First-principles data

When tetragonal MnRhCuZn in No. 119 is calculated with r2SCAN meta-GGA, the unsigned quadrupole coupling constant (QCC) of Zn is 2.69 MHz and the highest-frequency Zn NQR line is 0.806 MHz. When Na2MnSe2 in Ibam is calculated with r2SCAN+rVV10, the unsigned quadrupole coupling constant (QCC) of Mn is 13.5 MHz, the highest-frequency Mn NQR line is 3.97 MHz, the selenium electric field gradient (Vzz) is -7.65 ×10²¹ V/m² and the asymmetry parameter η of the Se EFG tensor is 0.50. We ran r2SCAN meta-GGA on orthorhombic CaLaCu4 in No. 71 and found that its unsigned quadrupole coupling constant (QCC) of La is 18.7 MHz, its highest-frequency La NQR line is 3.80 MHz, its copper electric field gradient (Vzz) is 4.74 ×10²¹ V/m², its asymmetry parameter η of the Cu EFG tensor is 0.06, its unsigned quadrupole coupling constant (QCC) of Cu is 25.2 MHz and its highest-frequency Cu NQR line is 12.6 MHz. We ran r2SCAN meta-GGA on rhombohedral Sr2Pd6Si in No. 166 and found that its unsigned quadrupole coupling constant (QCC) of Pd is 135 MHz, its highest-frequency Pd NQR line is 40.5 MHz, its silicon electric field gradient (Vzz) is -3.10 ×10²¹ V/m² and its asymmetry parameter η of the Si EFG tensor is 0.00. We ran r2SCAN meta-GGA on tetragonal GdVO4 (gadolinium orthovanadate) in No. 125 and found that its unsigned quadrupole coupling constant (QCC) of V is 9.28 MHz, its highest-frequency V NQR line is 1.99 MHz, its oxygen electric field gradient (Vzz) is -3.93 ×10²¹ V/m², its asymmetry parameter η of the O EFG tensor is 0.65, its unsigned quadrupole coupling constant (QCC) of O is 2.43 MHz and its highest-frequency O NQR line is 0.683 MHz. We ran r2SCAN+rVV10 on Rb3BaMg2Cl9 in P-3m1 and found that its unsigned quadrupole coupling constant (QCC) of Mg is 0.368 MHz and its highest-frequency Mg NQR line is 0.111 MHz. When tetragonal CaIr4In2Ge4 in No. 121 is calculated with r2SCAN meta-GGA, the unsigned quadrupole coupling constant (QCC) of In is 442 MHz, the highest-frequency In NQR line is 72.1 MHz, the germanium electric field gradient (Vzz) is -19.2 ×10²¹ V/m², the asymmetry parameter η of the Ge EFG tensor is 0.02, the unsigned quadrupole coupling constant (QCC) of Ge is 91.0 MHz and the highest-frequency Ge NQR line is 15.2 MHz. We ran r2SCAN+U on BaMn3(BO3)4 in R32 and found that its unsigned quadrupole coupling constant (QCC) of Mn is 53.1 MHz and its highest-frequency Mn NQR line is 15.9 MHz. We ran r2SCAN+rVV10 on monoclinic LiBiIn2Cl6 in No. 14 and found that its unsigned quadrupole coupling constant (QCC) of Bi is 20.1 MHz, its highest-frequency Bi NQR line is 3.31 MHz, its indium electric field gradient (Vzz) is -1.40 ×10²¹ V/m², its asymmetry parameter η of the In EFG tensor is 0.84, its unsigned quadrupole coupling constant (QCC) of In is 26.1 MHz and its highest-frequency In NQR line is 4.09 MHz. When orthorhombic Ba3InAlGe2 in No. 44 is calculated with r2SCAN meta-GGA, the unsigned quadrupole coupling constant (QCC) of Al is 1.35 MHz and the highest-frequency Al NQR line is 0.368 MHz. When SrTiRhP2 in I-4m2 is calculated with r2SCAN meta-GGA, the unsigned quadrupole coupling constant (QCC) of Ti is 24.5 MHz, the highest-frequency Ti NQR line is 5.25 MHz, the rhodium electric field gradient (Vzz) is 5.01 ×10²¹ V/m², the asymmetry parameter η of the Rh EFG tensor is 0.00, the phosphorus electric field gradient (Vzz) is 4.55 ×10²¹ V/m² and the asymmetry parameter η of the P EFG tensor is 0.76. We ran r2SCAN meta-GGA on orthorhombic La3Mg2Pd2Si4 in No. 71 and found that its unsigned quadrupole coupling constant (QCC) of Pd is 243 MHz and its highest-frequency Pd NQR line is 73.0 MHz. We ran r2SCAN meta-GGA on Ca2Mg5Zn4 in Immm and found that its unsigned quadrupole coupling constant (QCC) of Zn is 7.64 MHz and its highest-frequency Zn NQR line is 2.08 MHz. When tetragonal Ba2Eu2Sb2O in No. 139 is calculated with r2SCAN+rVV10, the unsigned quadrupole coupling constant (QCC) of Eu is 421 MHz, the highest-frequency Eu NQR line is 126 MHz, the antimony electric field gradient (Vzz) is -0.74 ×10²¹ V/m², the asymmetry parameter η of the Sb EFG tensor is 0.00, the unsigned quadrupole coupling constant (QCC) of Sb is 9.67 MHz and the highest-frequency Sb NQR line is 2.90 MHz. We ran r2SCAN meta-GGA on rhombohedral SrCaAu4Sn2 in No. 166 and found that its unsigned quadrupole coupling constant (QCC) of Ca is 0.153 MHz, its highest-frequency Ca NQR line is 0.033 MHz, its tin electric field gradient (Vzz) is 2.49 ×10²¹ V/m² and its asymmetry parameter η of the Sn EFG tensor is 0.00. When HfZr2P in Cmcm is calculated with r2SCAN meta-GGA, the unsigned quadrupole coupling constant (QCC) of Zr is 6.67 MHz, the highest-frequency Zr NQR line is 1.99 MHz, the phosphorus electric field gradient (Vzz) is 2.24 ×10²¹ V/m² and the asymmetry parameter η of the P EFG tensor is 0.61.